Calculated properties

disilver trioxide [Fdd2, #43]
functional: PBEsol
hole mass (harmonic mean over directions): 2.782 m_e

Ca3HfSn2N6 [C2/m]
functional: MS0
hole mass (harmonic mean over directions): 0.538 m_e
energy of mixing from CaHfN2 and CaSnN2 in the R-3m structure: 48.82 meV/atom

BaSb2B2O7 [R32, #155]
functional: r²SCAN
hole mass (harmonic mean over directions): 1.122 m_e

GaInCdSe2Te2 [C2, #5]
functional: r²SCAN
hole mass (harmonic mean over directions): 0.293 m_e

MgPb2S2Se [P3m1]
functional: WC
hole mass (harmonic mean over directions): 0.211 m_e

AgScFr2Cl6 [Fm-3m, #225]
functional: r²SCAN
hole mass (harmonic mean over directions): 0.973 m_e

Al2SiGeO6 [P31m, #157]
functional: HSE12
hole mass (harmonic mean over directions): 0.708 m_e

IrCs3H6 [Fm-3m, #225]
functional: r²SCAN
remark: doubtful
hole mass (harmonic mean over directions): 8.723 m_e

PbSn2Ge2STe4 [P1, #1]
functional: PBEsol
remark: doubtful
hole mass (harmonic mean over directions): 0.195 m_e

B2NP [Pmc21, #26]
functional: SCAN
hole mass (harmonic mean over directions): 0.300 m_e

Hf3SnO8 [P2]
functional: r²SCAN
remark: doubtful
hole mass (harmonic mean over directions): 2.281 m_e

RbCsBr2F2 [Cmcm, #63]
functional: r2SCAN+D4
hole mass (harmonic mean over directions): 2.486 m_e
energy of mixing from RbBrF and CsBrF in the I4/mmm structure: 8.093 meV/atom

Sn2HfS4Se2 [C2/m, #12], 2D slab, layer count 3
functional: optB86b-vdW
hole mass (harmonic mean over directions): 0.228 m_e

Pd2K4Te3Se [Cm, #8]
functional: r²SCAN
remark: doubtful
hole mass (harmonic mean over directions): 1.723 m_e

CdSnSCl2 [Cmcm]
functional: rVV10
hole mass (harmonic mean over directions): 1.547 m_e
shear modulus (Hill average): 15.74 GPa
Young's modulus (Hill average): 41.24 GPa
Poisson's ratio (Hill average): 0.310

CuAlSeS [Cc]
functional: HSE06
hole mass (harmonic mean over directions): 0.529 m_e

BeCd4MgS3Te3 [Cm, #8]
functional: PBEsol
hole mass (harmonic mean over directions): 0.588 m_e
median energy of the optical transitions: 4.750 eV
energy of mixing from Cd5BeS3Te3 and Mg5BeS3Te3 in the Cm structure: 1.215 meV/atom

bismuth selenobromide [P3m1, #156], 2D slab, 1 monolayer
functional: r2SCAN+D3(BJ)
hole mass (harmonic mean over directions): 0.929 m_e

Mo2W3S7Se3 [Cm, #8], 2D slab, layer count 2
functional: optB88-vdW
hole mass (harmonic mean over directions): 1.125 m_e

CaSr5O6 [C2/m, #12]
functional: LDA
hole mass (harmonic mean over directions): 0.804 m_e
shear modulus (Hill average): 70.50 GPa
Young's modulus (Hill average): 174.3 GPa
Poisson's ratio (Hill average): 0.236
longitudinal speed of sound in a polycrystal: 6.371 km/s

Mg2BrI3 [Pm, #6]
functional: r2SCAN+D3(BJ)
hole mass (harmonic mean over directions): 0.716 m_e

CsKAcBiTe4 [P2/m]
functional: r²SCAN
hole mass (harmonic mean over directions): 0.565 m_e
shear modulus (Hill average): 13.44 GPa
Young's modulus (Hill average): 34.27 GPa
energy of mixing from K2AcBiTe4 and Cs2AcBiTe4 in the P2/m structure: 25.98 meV/atom
Poisson's ratio (Hill average): 0.275
longitudinal speed of sound in a polycrystal: 2.824 km/s

MoCu2Se4 [I-42m, #121], 2D slab, 1 monolayer
functional: LDA
hole mass (harmonic mean over directions): 0.449 m_e

SnSr2I6 [C2/m, #12], 2D slab, 1 monolayer
functional: r2SCAN+D3(BJ)
hole mass (harmonic mean over directions): 1.273 m_e

AgK2Fr3Sb2 [R-3m, #166]
functional: TASK
remark: doubtful
hole mass (harmonic mean over directions): 1.575 m_e

VS2N3Cl2 [P-1, #2]
functional: r2SCAN+D3(BJ)
hole mass (harmonic mean over directions): 3.820 m_e

NiSe4S2F2 [Cm, #8]
functional: BEEF-vdW
hole mass (harmonic mean over directions): 0.917 m_e

Ti2Ga2O7 [P21/c, #14]
functional: r²SCAN
hole mass (harmonic mean over directions): 1.609 m_e

ZnMgHgBe3Te6 [Cm, #8]
functional: HSE06
hole mass (harmonic mean over directions): 0.432 m_e
energy of mixing from Be3HgZn2Te6 and Be3HgMg2Te6 in the P3m1 structure: 2.818 meV/atom

HfCuInS3 [P21/m, #11]
functional: PBEsol
hole mass (harmonic mean over directions): 0.424 m_e

H6Cd2SeSBr6 [P1]
functional: rev-vdW-DF2
remark: doubtful
hole mass (harmonic mean over directions): 1.004 m_e

Sn2GeS2Se4 [C2/m, #12]
functional: SCAN+rVV10
hole mass (harmonic mean over directions): 0.533 m_e